compound, case, functional, remark, "standard deviation of the formation energy over sites, charge state -1 [eV]", "standard deviation of the formation energy over sites, charge state -2 [eV]"
interstitial O in amorphous InGaZnO4 of low density (5.53 g/cm³), "Fermi level at the conduction band minimum, against ½O2", HSE06 (relaxed in HSE06), "a learned potential made the glass; not checked against measurements, and a related check on crystals missed", 0.29, 0.38